DFT-r2SCAN predicts that tetragonal silver copper sulfide Ag3CuS2 [I4_1/a] ((001) biaxial strain, ε = -0.8%) has a strain perpendicular to the (001) plane of 0.785 %.
DFT-HSE06 predicts that tetragonal magnesium acetylide [P4_2/mnm] ((001) biaxial strain, ε = +1.6%) has a strain perpendicular to the (001) plane of -1.105 %.
DFT-r2SCAN predicts that tetragonal intermetallic Ca2Pd3AgGa4 [P-4m2] ((001) biaxial strain, ε = -0.5%) has a strain perpendicular to the (001) plane of 0.653 %.
DFT-r2SCAN gives tetragonal calcium lanthanum indium silicide Ca2LaInSi [I4mm] ((001) biaxial strain, ε = -1.5%) a strain perpendicular to the (001) plane of 0.826 %.
DFT-PBEsol predicts that tetragonal manganese nickel arsenide MnNi2As [P4/mmm] ((001) biaxial strain, ε = -1.6%) has a strain perpendicular to the (001) plane of 1.520 %.
DFT-r2SCAN predicts that Lu4CuIn3 [P4/mmm] (+0.8% biaxial strain in the (001) plane) has a strain perpendicular to the (001) plane of -0.802 %.
DFT-r2SCAN predicts that tetragonal zirconium nickel silicide ZrNi2Si2 [I4/mmm] ((001) biaxial strain, ε = +1%) has a strain perpendicular to the (001) plane of -0.979 %.
DFT-HSE06 predicts that tetragonal YbLa2O4I [P4/mmm] ((001) biaxial strain, ε = +2%) has a strain perpendicular to the (001) plane of -1.260 %.
DFT-r2SCAN gives La2InO2 [I4/mmm] (-1.6% biaxial strain in the (001) plane) a strain perpendicular to the (001) plane of 1.546 %.
DFT-r2SCAN gives tetragonal potassium gold phosphide KAu2P [I-42d] ((001) biaxial strain, ε = +0.75%) a strain perpendicular to the (001) plane of -0.532 %.
DFT-r2SCAN gives tetragonal intermetallic Ti4TaAl5 [P4/mmm] ((001) biaxial strain, ε = +0.8%) a strain perpendicular to the (001) plane of -0.708 %.
DFT-r2SCAN predicts that tetragonal silver tungsten oxide Ag4WO5 [I4/m] ((001) biaxial strain, ε = +1%) has a strain perpendicular to the (001) plane of -0.400 %.
DFT-PBEsol predicts that Mn2CoInN [P4/mmm] (+2% biaxial strain in the (001) plane) has a strain perpendicular to the (001) plane of -1.784 %.
DFT-r2SCAN gives Pb3Ge2Sn [I-4m2] (-0.75% biaxial strain in the (001) plane) a strain perpendicular to the (001) plane of 0.940 %.
DFT-HSE06 predicts that SnPb4S2Te3 [I4mm] (+1.6% biaxial strain in the (001) plane) has a strain perpendicular to the (001) plane of -0.298 %.
DFT-r2SCAN gives tetragonal lanthanum silver oxide LaAg2O4 [I4_1/a] ((001) biaxial strain, ε = -0.75%) a strain perpendicular to the (001) plane of 0.586 %.
DFT-HSE06 gives Tl2ZnF4 [I4/mmm] (+2% biaxial strain in the (001) plane) a strain perpendicular to the (001) plane of -1.907 %.
DFT-r2SCAN gives MoPt5Cu4 [P4/mmm] (-2% biaxial strain in the (001) plane) a strain perpendicular to the (001) plane of 2.930 %.
DFT-r2SCAN gives L12 VPd3 ((001) biaxial strain, ε = +1%) (remark: doubtful: the run may have ended in a false, metastable or unconverged electronic or spin state) a strain perpendicular to the (001) plane of -1.243 %.
DFT-r2SCAN gives tetragonal intermetallic PtPd2Au [P4/mmm] ((001) biaxial strain, ε = +2%) a strain perpendicular to the (001) plane of -3.100 %.
DFT-r2SCAN predicts that Pt4CoCuAl6 [I4/mmm] (+0.5% biaxial strain in the (001) plane) has a strain perpendicular to the (001) plane of -0.713 %.
DFT-r2SCAN predicts that triclinic intermetallic Zr10CrW [P-1] ((001) biaxial strain, ε = +1.6%) has a strain perpendicular to the (001) plane of -1.660 %.
DFT-r2SCAN predicts that tetragonal intermetallic Pt6AgAu [P4/mmm] ((001) biaxial strain, ε = +1.5%) has a strain perpendicular to the (001) plane of -2.088 %.
DFT-PBEsol predicts that tetragonal intermetallic Mn4CoPtNi4 [P4/m] ((001) biaxial strain, ε = +2%) (remark: not the ground state) has a strain perpendicular to the (001) plane of -2.067 %.
DFT-PBEsol gives tetragonal calcium manganese phosphide CaMn2P2 [I4/mmm] ((001) biaxial strain, ε = -1%) a strain perpendicular to the (001) plane of 1.196 %.
DFT-r2SCAN gives tetragonal intermetallic Hf2TiRu [P4/mmm] ((001) biaxial strain, ε = +0.75%) a strain perpendicular to the (001) plane of -0.772 %.
DFT-r2SCAN predicts that tetragonal intermetallic VMo8 [I4/mmm] ((001) biaxial strain, ε = +2.4%) has a strain perpendicular to the (001) plane of -1.513 %.
r2SCAN+rVV10 gives tetragonal tungsten oxytetrabromide [I4] ((001) biaxial strain, ε = -2.25%) a strain perpendicular to the (001) plane of 0.668 %.
DFT-PBEsol gives tetragonal intermetallic Fe6GaTl [P4/mmm] ((001) biaxial strain, ε = +1.5%) a strain perpendicular to the (001) plane of -2.254 %.
DFT-r2SCAN predicts that tetragonal strontium platinum germanide SrPtGe3 [I4mm] ((001) biaxial strain, ε = -1.5%) has a strain perpendicular to the (001) plane of 1.553 %.
DFT-r2SCAN gives tetragonal CuSbAs2 [I-42d] ((001) biaxial strain, ε = +1.5%) a strain perpendicular to the (001) plane of -1.601 %.
DFT-HSE06 gives tetragonal calcium bismuth oxide Ca5Bi2O2 [P4/mmm] ((001) biaxial strain, ε = +2.4%) a strain perpendicular to the (001) plane of -1.036 %.